When rhombohedral MnCu2TeO6 (#146) is calculated with DFT (LDA) (remark: doubtful: the moment doesn't fit the electron count, so bands are partly filled on this k-mesh), the highest spin magnetic moment among all atomic sites is 2.346 Bohr magnetons.
When Tl2MnSnTe4 (I-42m) is calculated with r2SCAN+rVV10 (remark: not the ground state), the highest spin magnetic moment among all atomic sites is 4.532 Bohr magnetons.
When W substituting for Si in ilmenite-type ZnSiO3 (R-3) (1 in 8) is calculated with DFT-r2SCAN (remark: doubtful: the result may have an error that comes from the set-up or the analysis), the highest spin magnetic moment among all atomic sites is 1.067 Bohr magnetons.
When an ultrathin sheet of triclinic CrGe2F6 (#2) (layer count 2) is calculated with r2SCAN+rVV10, the highest spin magnetic moment among all atomic sites is 3.326 Bohr magnetons.
When orthorhombic iridium indium bismuth oxide IrIn2BiO8 (#65) is calculated with vdW-DF (remark: not the ground state; doubtful: the moment doesn't fit the electron count, so bands are partly filled on this k-mesh), the highest spin magnetic moment among all atomic sites is 0.851 Bohr magnetons.
We ran PBEsol+SOC on an ultrathin sheet of monoclinic MnGeCl4 (#12) (layer count 2) and found that its highest spin magnetic moment among all atomic sites is 4.425 Bohr magnetons and its magnitude of the largest atomic orbital magnetic moment is 0.003 Bohr magnetons.
We ran r2SCAN+D3(BJ) on the W_Zr defect in K2NiF4-type Ba2ZrO4 (1/5 substitution) (remark: doubtful: differences from other cells or methods may come from unequal k-meshes, smearings or other settings) and found that its highest spin magnetic moment among all atomic sites is 0.923 Bohr magnetons.
We ran DFT-r2SCAN on an orthorhombic cesium uranium gold telluride CsUAuTe3(110) slab (#63) (8.4 Å thick film) and found that its highest spin magnetic moment among all atomic sites is 2.262 Bohr magnetons.